First-principles data

crystal  symmetry  system  functional  result
MgWN2  P63/mmc  -  r2SCAN+rVV10  hole effective mass in the heaviest direction 1.00 mₑ; energy separation to the next band at the valence band maximum 1.34 eV; smallest vertical gap to the next band up among states near the conduction band edge 0.00 eV; minimum splitting between the top two valence bands near the VBM 0.78 eV; limited DOS effective mass of electrons 1.47 mₑ
YHfSb  I4/mmm  -  r2SCAN meta-GGA  mass density 8.62 g/cc; energy relative to competing phases 100 meV/atom; cohesive energy per atom 5.18 eV atom⁻¹; N(EF) 0.86 per eV per atom
rhombohedral TlYTe₂  R3̄m  temperature: 600, bands: hse06, doping: 20  r2SCAN's bands fitted to HSE06's (with spin-orbit coupling)  signed HSE06+SOC energy gap of the underlying bands (negative = overlap) 0.88 eV
monoclinic KNaB₂O₄  C2  -  r2SCAN meta-GGA  mass density 2.44 g/cc; cohesive energy per atom 5.64 eV atom⁻¹
orthorhombic GaCl  Cmcm  -  rev-vdW-DF2  net spin moment 0.00 Bohr magnetons per atom
monoclinic Sb₃S₄Cl  P2₁  -  r2SCAN+rVV10  mean atomic volume 25.5 Å3/atom
tetragonal ZrGeTe  P4/nmm  -  r2SCAN+rVV10  ΔHf -0.92 eV atom⁻¹
cubic Mg₂PtZn  Fm3̄m  -  r2SCAN+rVV10  mass density 8.06 g/cc; energy relative to competing phases 65 meV/atom; cohesive energy per atom 3.38 eV atom⁻¹; N(EF) 0.27 per eV per atom